DFT results

Calculations on the reaction CHCHC* + O* → CCHC* + OH* on the Ru(0001) surface with RPBE//rev-vdW-DF2 (remark: not checked against measurements) yield a reaction energy (each species adsorbed separately) of 0.81 eV.
With RPBE//rev-vdW-DF2, we obtain for the reaction AlF2* → AlF* + F* on Mo(321) (remark: this method puts whole depositions too far uphill) a reaction energy (each species adsorbed separately) of -0.36 eV.